{"formula": "clean GaAs(001)-c(4×4)β surface", "case": "neutral S atom on As's site, surface cell area 1.28 nm²", "xc": "r2SCAN+rVV10", "remark": "this method missed its lab check; includes a rearrangement of the surface; may include the trapping of the dopant's carrier", "segregation energy from the eighth atomic layer to the second atomic layer (a fourfold site next to two anions) (negative if favourable) [eV]": -0.27, "segregation energy from the eighth atomic layer to the second atomic layer (a threefold site next to one anion) (negative if favourable) [eV]": -0.78}